Simulation summary

SrScSi4N7 (P63mc), (10-10) slab, terminated by N over SrSi (out of SrScSi), 2 N, Sc (out of SrScSi), 2 Si, 2 N and Si2N3; r²SCAN; depth of empty surface states below the conduction band minimum: 0.70 eV; scalar surface stress ½ Tr f (positive if tensile): -0.4 N/m